The reaction O-[C3H9Si]* + AlH3(NMe3) → O-AlH2(NMe3)* + [C3H9Si]H (AlH3(NMe3) = trihydrido(trimethylamine)aluminium) at a full inhibitor layer of (dimethylamino)trimethylsilane (bound by SiMe3(NMe2) + H* → SiC3H9* + C2H7N; 2.8 per nm²), less one molecule per cell, on amorphous SiO$_{2}$ with 4.1 OH/nm² (1.45 nm² periodic slab model) was studied in r2SCAN+rVV10 (remark: not checked against measurements; from a constrained structure, not a true saddle; one patch of a glass that a learned potential made; the slab has a lower form), where its apparent barrier (transition state vs. separated reactants) equals 0.35 eV and its activation barrier relative to the adsorbed state equals 0.97 eV.
Within r2SCAN+rVV10, the reaction O-[C3H9Si]* + InCp → O-In* + [C3H9Si]C5H5 (InCp = (cyclopentadienyl)indium) at a full inhibitor layer of (dimethylamino)trimethylsilane (bound by SiMe3(NMe2) + H* → SiC3H9* + C2H7N; 2.5 per nm²), less one molecule per cell, on amorphous HfO$_{2}$ with 6.7 OH/nm² (1.19 nm² periodic slab model) (remark: not checked against measurements; one patch of a glass that a learned potential made) is found to have an apparent barrier (transition state vs. separated reactants) of 1.94 eV, an activation barrier relative to the adsorbed state of 2.68 eV, a ΔE$_{r}$ for forming the adsorbed products from the non-interacting reactants of 0.94 eV and a ΔE, separated reactants → separated products of 1.54 eV.
The reaction [C6H6N]* + HfCl4 → Cl* + [C6H6N]HfCl3 at a full inhibitor layer of aniline (bound by aniline → C6H6N* + ½ H2; 3.0 per nm²) on Rh (111), bare (0.99 nm² periodic slab model) was studied in r2SCAN+rVV10 (remark: not checked against measurements; from a constrained structure, not a true saddle; r2SCAN+rVV10's magnetism here may be an artefact), where its apparent barrier (transition state vs. separated reactants) equals -0.87 eV and its activation barrier relative to the adsorbed state equals 0.19 eV.
The reaction [C6H6N]* + Ru(EtCp)(dmpd) → dmpd* + [C6H6N]Ru(EtCp) (Ru(EtCp)(dmpd) = (2,4-dimethylpentadienyl)(ethylcyclopentadienyl)ruthenium) at a full inhibitor layer of aniline (bound by aniline → C6H6N* + ½ H2; 5.4 per nm²) on Cu (111), bare (1.48 nm² periodic slab model) was studied in optB88-vdW//r2SCAN+rVV10 (remark: not checked against measurements; a surface atom is drawn up, over an unknown barrier; from a constrained structure, not a true saddle), where its apparent barrier (transition state vs. separated reactants) equals 2.87 eV and its activation barrier relative to the adsorbed state equals 3.53 eV.